Calculated properties

Within the study of adsorption in HSE06+D4 (starting from r2SCAN's structures), Ba4Zr3O10 (001) [#139] (slab: large) is found to have an adsorption energy ΔE_F calculated with HSE06+D4 of 0.86 eV.